| Formula | Space group | Case | experimental value | Functional | Remark | Result |
|---|---|---|---|---|---|---|
| VSnS4 | P3m1 | spins ferromagnetic | - | PBE+D3(BJ) | - | cell parameter a 3.472 Å; c lattice constant 11.40 Å; mass density 4.156 g/cm^3; average nearest-neighbor distance 2.469 Å |
| ordered MgS0.25Se0.25Te0.5 | P-42m, #111 | (001) plane strained biaxially by -1% | - | DFT (PBEsol) | - | cell parameter a 6.069 Å; c lattice constant 6.160 Å; mass density 3.392 g/cm^3; average nearest-neighbor distance 2.568 Å; shortest center-to-vertex distance in the Mg coordination polyhedron 2.491 Å; d_max from Mg to its first coordination shell 2.748 Å |
| Ti3Cr2N5 | C2/m, #12 | (010) plane strained biaxially by +1.6% | - | DFT (PBEsol) | - | cell parameter a 9.388 Å; lattice parameter b 4.141 Å; c lattice constant 6.638 Å; mass density 5.745 g/cm^3; average nearest-neighbor distance 2.067 Å; shortest center-to-vertex distance in the Ti coordination polyhedron 2.062 Å |
| LiNiIn4 | I4/mcm, #140 | - | - | DFT (PBE) | - | cell parameter a 6.440 Å; c lattice constant 11.96 Å |
| TaZn2 | Cmmm, #65 | uniaxial strain ∥ [001]: +1.6% | - | DFT (PBEsol) | - | cell parameter a 3.720 Å; lattice parameter b 12.08 Å; c lattice constant 4.030 Å; mass density 11.43 g/cm^3; average nearest-neighbor distance 2.714 Å; shortest center-to-vertex distance in the Ta coordination polyhedron 2.721 Å |
| TaS2 | - | 2D sheet | - | DFT (PBEsol) | - | cell parameter a 3.299 Å; average nearest-neighbor distance 2.462 Å; vertical height h between the lowest and highest atoms 3.119 Å |
| Ga2CS | R3m | - | - | DFT-LDA | doubtful | cell parameter a 3.472 Å; average nearest-neighbor distance 2.066 Å |
| Ge2InSbTe5 | P-3m1, #164 | (0001) plane strained biaxially by +1.6% | unstrained Ge2InSbTe5 (trigonal, P-3m1): density = 6.4356 g/cm³ (X-ray density from lattice parameters) | rev-vdW-DF2 | - | cell parameter a 4.301 Å; c lattice constant 34.03 Å; mass density 6.214 g/cm^3; average nearest-neighbor distance 2.948 Å; shortest center-to-vertex distance in the In coordination polyhedron 2.952 Å; d_max from In to its first coordination shell 3.127 Å |
| NiSe | P4_2/mmc, #131 | - | NiSe (phase not stated): density = 7.2 g/cm³ (300 K) | r2SCAN meta-GGA | - | cell parameter a 3.494 Å; c lattice constant 6.069 Å; mass density 6.172 g/cm^3; average nearest-neighbor distance 2.314 Å; shortest center-to-vertex distance in the Ni coordination polyhedron 2.314 Å; d_max from Ni to its first coordination shell 2.314 Å |
| TaNiAl2 | I4/mmm | at 4.5 GPa | - | DFT (PBEsol) | - | cell parameter a 3.819 Å; c lattice constant 7.723 Å; mass density 8.658 g/cm^3; average nearest-neighbor distance 2.700 Å; shortest center-to-vertex distance in the Ni coordination polyhedron 2.700 Å; d_max from Ni to its first coordination shell 2.715 Å |
| Ga7N4P3 | R3m, #160 | uniaxial strain ∥ [0001]: +2% | - | DFT (PBEsol) | - | cell parameter a 3.442 Å; c lattice constant 61.27 Å; mass density 5.047 g/cm^3; average nearest-neighbor distance 2.071 Å; shortest center-to-vertex distance in the P coordination polyhedron 2.244 Å; d_max from P to its first coordination shell 2.394 Å |
| Ni4Bi3Sb | P-6m2, #187 | - | - | DFT (PBEsol) | - | cell parameter a 4.047 Å; c lattice constant 10.35 Å; mass density 11.12 g/cm^3; average nearest-neighbor distance 2.607 Å |
| Li2LaIn | Fm-3m, #225 | - | - | DFT (PBE) | - | cell parameter a 7.129 Å; mass density 4.906 g/cm^3; average nearest-neighbor distance 3.087 Å |
| CuAu-ordered InGaSb2 | P-4m2 | - | - | DFT (PBE) | - | cell parameter a 4.537 Å; c lattice constant 6.449 Å; mass density 5.354 g/cm^3; average nearest-neighbor distance 2.753 Å |
| Li4Eu7Hg4Ge10 | Cmmm, #65 | - | - | PBE+U | - | cell parameter a 7.334 Å; lattice parameter b 34.82 Å; c lattice constant 4.637 Å |
| SnS2 | Fd-3m, #227 | uniaxial strain ∥ [111]: +1.6% | unstrained SnS2 (α): density = 4.5 g/cm³ | DFT (PBEsol) | - | cell parameter a 10.39 Å; mass density 4.328 g/cm^3; average nearest-neighbor distance 2.574 Å; shortest center-to-vertex distance in the Sn coordination polyhedron 2.569 Å; d_max from Sn to its first coordination shell 2.584 Å; mean lateral strain ε_lat -0.255 % |
| alpha-cristobalite GeO2 | - | - | a = 4.99, c = 7.06 Å (α-cristobalite type); GeO2 (phase not stated): density = 4.25 g/cm³ | DFT (PBEsol) | - | cell parameter a 4.980 Å; c lattice constant 7.185 Å; mass density 3.900 g/cm^3; average nearest-neighbor distance 1.753 Å; shortest center-to-vertex distance in the O coordination polyhedron 1.753 Å; d_max from O to its first coordination shell 1.756 Å |
| Ga5AlN6 | P3m1, #156 | (0001) plane strained biaxially by -1% | - | DFT (PBEsol) | - | cell parameter a 3.139 Å; c lattice constant 15.55 Å; mass density 5.754 g/cm^3; average nearest-neighbor distance 1.921 Å; shortest center-to-vertex distance in the Al coordination polyhedron 1.893 Å; d_max from Al to its first coordination shell 1.905 Å |
| Cu4NH | P-43m, #215 | - | - | DFT (PBEsol) | - | cell parameter a 3.992 Å; mass density 7.025 g/cm^3; average nearest-neighbor distance 1.656 Å; shortest center-to-vertex distance in the N coordination polyhedron 1.838 Å; d_max from N to its first coordination shell 1.838 Å |
| Al3PAsSb | P3m1, #156 | 2 GPa | - | DFT (PBE) | - | cell parameter a 4.072 Å; c lattice constant 10.02 Å; mass density 3.563 g/cm^3; average nearest-neighbor distance 2.447 Å; shortest center-to-vertex distance in the P coordination polyhedron 2.371 Å; d_max from P to its first coordination shell 2.449 Å |
| SnGeSi4 | Imm2, #44 | (001) plane strained biaxially by +1% | - | DFT (PBEsol) | - | cell parameter a 4.032 Å; lattice parameter b 4.038 Å; c lattice constant 16.84 Å; mass density 3.679 g/cm^3; average nearest-neighbor distance 2.431 Å; shortest center-to-vertex distance in the Ge coordination polyhedron 2.424 Å |
| cubic perovskite LaGaO3 | - | 4 GPa | LaGaO3 (perovskite, Pnma) at ambient pressure: density = 7.208 g/cm³ (from unit-cell volume) | DFT (PBEsol) | - | cell parameter a 3.843 Å; mass density 7.510 g/cm^3; average nearest-neighbor distance 2.081 Å; shortest center-to-vertex distance in the Ga coordination polyhedron 1.921 Å; d_max from Ga to its first coordination shell 1.921 Å; ΔV/V_0 -1.926 % |
| TaSiC2 | P6_3mc, #186 | 3 GPa | - | DFT (PBE) | - | cell parameter a 3.195 Å; c lattice constant 11.07 Å; mass density 7.905 g/cm^3; average nearest-neighbor distance 1.958 Å; shortest center-to-vertex distance in the C coordination polyhedron 1.926 Å; d_max from C to its first coordination shell 2.163 Å |
| Mn6CBi4 | P6_3/mmc, #194 | - | - | DFT (PBE) | - | cell parameter a 5.846 Å; c lattice constant 13.82 Å |